formula  case  method  remark  quadrupole coupling C_Q of ²H [MHz]  field-gradient asymmetry η
InGaZnO₄ in a low-density amorphous state at 5.24 g/cm³  H atom (of a hydroxyl; nearest O at 0.970 and 2.48 Å; its O has Zn at 1.97 Å (which has 4 O), Zn at 2.17 Å (4 O), In at 2.20 Å (5 O)) at interstitial H (charge +1; as a hydroxyl; nearest metals Zn at 2.4 Å, In at 2.6 Å, Zn at 2.6 Å, Zn at 2.8 Å and In at 2.9 Å)  LAK on r2SCAN geometries  such values missed their lab check, which had only other elements; a learned potential made the glass  0.290  0.04